G₀W₀@r2SCAN predicts that AlBO3 (C2/c) has a calculated direct bandgap Eg,dir (G0W0 with SOC) of 8.57 eV and a calculated minimum direct gap minus fundamental gap from G0W0 with spin-orbit coupling of 0.00 eV.